formula  symmetry  functional  volume [Å³/atom]
V3GeC2  P63/mmc, hexagonal  r2SCAN meta-GGA  10.8
LiBiCoF6  P-31c, trigonal  r2SCAN+U  12.9
Ba2LaTaO6  Fm-3m  r2SCAN meta-GGA  16.4
ordered Hf1.5Zr0.5Rh  P4mm, tetragonal  r2SCAN meta-GGA  18.7
MgPd3Sb  P2/m, monoclinic  r2SCAN meta-GGA  18.2
C14H10N2O  P21, monoclinic  r2SCAN+rVV10  10.0
VCrAlC  P-3m1  r2SCAN meta-GGA  11.6
K2AgRhBr6  P-3m1, trigonal  r2SCAN+rVV10  30.4